{"compound": "amorphous InGaZnO₄ generated with a cooling rate of 270 K/ps", "system": "Ga atom (bonded to 4 O at 1.82 to 1.88 Å), quenched, defect-free, sample ID 2", "method": "HSE06 on r²SCAN geometries", "remark": "such values missed their lab check; a learned potential made the glass", "quadrupole coupling C_Q of ⁷¹Ga [MHz]": -18.3}